Calculated properties

When face-centered cubic Hf is calculated with PBE+SOC (remark: doubtful: it includes the strain energy of another functional's geometry), the energy relative to the hcp structure is 70.28 meV/atom.

When HgCdMg2Te4 (space group Cm, #8) (biaxial ε∥ = +2%, (010) plane) is calculated with revPBE+D3(BJ), the mean electron mass is 0.12 m_e.

We ran DFT-PBEsol on CoAg (space group P-6m2, #187) and found that its density is 10.06 g/cm³, its mean distance to the nearest neighbour is 2.666 Å, its lattice constant a is 2.666 Å, its lattice constant c is 4.473 Å and its mean distance from the Ag site to its 12 nearest neighbours is 2.690 Å.

We ran DFT-HSE06 on Cd2HgSTe2 (space group P3m1, #156) and found that its calculated band gap is 0.36 eV.

When TiNbTa2Si8 (space group C222) is calculated with DFT-r2SCAN, the calculated band gap is 0.00 eV.

When langasite-type Ba3Ga3Si2NbO14 (+1.8% shear deformation between [1-100] and [0001]) is calculated with PET-OMat-S (machine-learned potential), the energy relative to the unstrained cell is 0.750 meV/atom and the shear stress is 0.894 GPa.

We ran DFT-PBEsol on YLaB6C6 (space group R3m, #160) (biaxial ε∥ = -1%, (0001) plane) and found that its strain normal to the (0001) plane is 1.008 %.

We ran DFT-PBE on Sn2GeSi (space group Pm) (-3% uniaxial strain along [001], other dimensions held) and found that its energy relative to the unstrained cell is 9.583 meV/atom and its uniaxial stress, positive in tension is -3.469 GPa.